First-principles data

formula & space group & theory & result \\
\hline
monoclinic Zr$_2$FeAs & P2$_1$/m & r²SCAN & N(E$_F$) 0.52 per eV per atom \\
monoclinic Sr$_{11}$Mg$_2$Si$_{10}$ & C2/m & r²SCAN & magnetic moment per atom 0.04 μB per atom \\
orthorhombic RaUSi$_2$O$_8$ & Cmcm & r²SCAN shifted to the HSE06 gap & index of refraction for a-polarized light (589 nm) 1.73; refractive index n along [010] at λ = 589 nm 1.81; refractive index n$_c$ at 589 nm 1.72 \\
monoclinic Hf$_2$NbN$_3$ & C2/m & r²SCAN & ε$_2$ at 0.5 eV excluding the intraband (Drude) term 41; ε$_2$ at 0.75 eV excluding the intraband (Drude) term 24; ε$_2$ at 1 eV excluding the intraband (Drude) term 47; ε$_2$ at 1.25 eV excluding the intraband (Drude) term 49; ε$_2$ at 1.5 eV excluding the intraband (Drude) term 29; ε$_2$ at 2 eV excluding the intraband (Drude) term 11 \\
rhombohedral Mg$_3$Au$_2$Al$_7$ & R$\bar{3}$m & r²SCAN & real part ε$_1$ of the complex permittivity for 633 nm light -24; ε″(633 nm) 33 \\
orthorhombic Fe$_6$SiB$_2$ & Immm & r²SCAN & PDOS(E$_F$) of iron 3d orbitals per eV per atom of Fe 0.74; PDOS(E$_F$) of silicon 3p orbitals per eV per atom of Si 0.24; PDOS(E$_F$) of boron 2p orbitals per eV per atom of B 0.19 \\
tetragonal SrLa$_3$In$_4$ & P4/mmm & r²SCAN & In 5p electron count per atom (filled states) 2.1; E$_F$-referenced center of mass of the occupied In 5p partial DOS -1.38 eV \\
rhombohedral KTlB$_2$Br$_8$ & R$\bar{3}$ & HSE06 & calculated direct band gap 5.62 eV; calculated band gap including spin-orbit coupling 4.90 eV; calculated spin-orbit-corrected direct band-gap energy 4.96 eV \\
LiAc(SO4)2 & P-3m1 & r²SCAN & electron effective mass 0.68 m_0 \\
orthorhombic PrCuSn$_2$ & Cmcm & r²SCAN & volume per atom 23.9 Å^3/atom \\
monoclinic YAu$_2$Sn$_2$ & P2$_1$/m & r²SCAN & ρλ along the worst axis 55.2 ×10⁻¹⁶ Ω m² \\
orthorhombic CaZn$_2$GaGe & Imm2 & r²SCAN & ε$_2$ at 3 eV excluding the intraband (Drude) term 21; ε$_2$ at 5 eV excluding the intraband (Drude) term 6.4 \\